First-principles data

formula & system & theory & remark & log₁₀ of the net reaction rate per surface site (s⁻¹) at 150 °C, side reactions ignored & log₁₀ of the net reaction rate per surface site (s⁻¹) at 250 °C, side reactions ignored & log₁₀ of the net reaction rate per surface site (s⁻¹) at 350 °C, side reactions ignored & log₁₀ of the net reaction rate per surface site (s⁻¹) at 450 °C, side reactions ignored \\
\hline
methyl-functionalized amorphous SiO$_{2}$ (model of SiOCH) with 2.8 Si-CH$_{3}$/nm² and 1.4 OH/nm² & reaction O-H* + Mo(PhEt)2 → O-Mo(PhEt)(PhEt·H)* (Mo(PhEt)2 = bis(ethylbenzene)molybdenum), 1.45 nm² cell, gas at 10 Pa & transition-state theory on HSE06-D3(BJ)//r²SCAN+rVV10 & r2SCAN+rVV10 missed its lab check on sticking probabilities; a lower path may exist; one patch of a glass that a learned potential made; the product can fall back, so it assumes a further step that takes 1 s; the saddle may be that of another motion; the slab may have a lower form & -10.9 & -11.8 & -12.4 & -12.8 \\